Computed values

2H-molybdenum diselenide (space group P63/mmc, hexagonal), erbium replacing molybdenum (Er_Mo); DFT-HSE06; nearest-neighbor Er-Se distance (charge state -3) 2.68 Å; off-center distance of the Er dopant, charge state -3 0.01 Å